Simulation summary

According to r2SCAN, LaBa<sub>2</sub>O<sub>3</sub> (Immm) has a magnetization M of 0.00 μB per atom.

According to r2SCAN, BaDy2O4 (Pnma) (remark: 4f moments left out) has a magnetization M of 0.00 μB per atom.

According to r²SCAN+U, HfMnF<sub>6</sub> (Fm-3m) has a magnetization M of 0.00 μB per atom.

At the r2SCAN level, Al<sub>2</sub>SiTe (P-3m1) shows a magnetization M of 0.00 μB per atom.

According to r²SCAN+rVV10, AlTeI (Pnma) has a magnetization M of 0.00 μB per atom.

According to r2SCAN, Ni<sub>2</sub>TiMg<sub>3</sub> (Fd-3m) has a magnetization M of 0.00 μB per atom.

At the r²SCAN+U level, PrMn2O5 (Pbam) (remark: 4f moments left out) shows a magnetization M of 0.00 μB per atom.

At the r²SCAN+rVV10 level, CdMgTeS (P3m1) shows a magnetization M of 0.00 μB per atom.

At the HSE06 level, CuAlOSe (P4/nmm) shows a magnetization M of 0.00 μB per atom.

At the r²SCAN+rVV10 level, calcium zirconium phosphate (R-3) shows a magnetization M of 0.00 μB per atom.

At the r²SCAN+rVV10 level, SnAg<sub>5</sub>Mg<sub>2</sub> (Pbam) shows a magnetization M of 0.00 μB per atom.

According to r²SCAN+rVV10, AuRbI<sub>3</sub> (C2/m) has a magnetization M of 0.00 μB per atom.